Calculated properties

| Crystal | Space group | System | Functional | Remark | Isotropic component of the ⁹¹Zr hyperfine tensor [MHz] |
|---|---|---|---|---|---|
| ZrSiO₄ | I4₁/amd | substitutional Y impurity at the Zr site (Y_Zr), charge 0, spin 1/2, about C1 symmetry, nucleus: Zr with 8 O at 2.06 to 2.31 Å, 2.13 Å from the atom with the most spin | PBEsol on HSE06 geometries | the defect's images may have set the spin's place; the isotropic part is numerically unsure by about 3 MHz; the isotropic part lacks core polarization | 7.03 |
| aluminum nitride (AlN) | - | Zr-Ge pair (Zr_Al–Ge_Al), charge +1, spin 1/2, about Cs symmetry, nucleus: Zr with 5 N at 2.04 to 2.71 Å, part of the defect and with the most spin | PBEsol on HSE06 geometries | hardly checked against measurements for such a metal; this charge is never the stable one; much of the isotropic part may be the PAW potential's error; the isotropic part is numerically unsure by about 3 MHz; the orbital term is left out, and may be large; the isotropic part lacks core polarization | 44.5 |
| hafnium zirconium oxide (HfZrO₄) | Pc | substitutional Rh impurity at the Hf site (Rh_Hf), polar orthorhombic phase, Hf and Zr in alternate (001) planes, charge 0, spin 1/2, about C1 symmetry, nucleus: Zr with 7 O at 2.06 to 2.29 Å, 3.62 Å from the atom with the most spin | HSE06 | hardly checked against measurements for such a metal; the isotropic part is numerically unsure by about 3 MHz; the isotropic part lacks core polarization | -12.8 |
| monoclinic ZrO₂ | P2₁/c | Ta-Cl pair (Ta_Zr–Cl_O), charge +1, spin 1/2, on the O site with 3 Zr at a mean 2.09 Å, about C1 symmetry, nucleus: Zr with 7 O at 2.04 to 2.25 Å, 3.34 Å from the atom with the most spin | r2SCAN on HSE06 geometries | hardly checked against measurements for such a metal; the isotropic part is numerically unsure by about 3 MHz; the isotropic part lacks core polarization; in a test radical the isotropic part was over 25% off the all-electron value | -10.6 |